{"compound": "LuScAs2", "space_group": "R-3m", "method": "r2SCAN+rVV10", "E_form [eV/atom]": -1.7}
{"compound": "B2AsS", "space_group": "P-3m1", "method": "HSE06 hybrid DFT", "calculated E_gap [eV]": 0.8}
{"compound": "Ac3AlO6", "space_group": "Cmc21", "method": "r2SCAN, averaged at 300 K", "avg. mh* [mₑ]": 3.31}
{"compound": "AgI2", "space_group": "C2/m", "method": "r2SCAN+rVV10 with independent particles and HSE06's gap", "electronic contribution to the relative permittivity at the independent-particle level": 5.46, "spread of the absorption onset energy E_onset between polarisations [eV]": 0.14, "theoretical maximum solar cell efficiency for a film 500 nm thick [%]": 10.8, "absorption coefficient at 589 nm [per μm]": 0.07}
{"compound": "CsCl-type PdAl", "method": "r2SCAN meta-GGA", "density ρ [g cm⁻³]": 7.81, "energy relative to competing phases [meV atom⁻¹]": 35, "cohesive energy Ec [eV/atom]": 4.74, "density of states at the Fermi level [per eV per atom]": 0.29, "experiment": "density = 7.812 g/cm³ (cubic, phase stable above 1128 K, X-ray)"}
{"compound": "Y2PdPt", "space_group": "Fm-3m", "method": "DFT (PBEsol)", "magnetic moment [μB per atom]": 0.0}
{"compound": "Y3GaS6", "space_group": "Cmc21", "method": "r2SCAN, of the electrons alone, at long wavelengths", "refr. index": 2.439, "n_max − n_min": 0.061}
{"compound": "NaTlSe", "space_group": "Pnma", "method": "r2SCAN meta-GGA", "magnetic moment [μB per atom]": 0.0}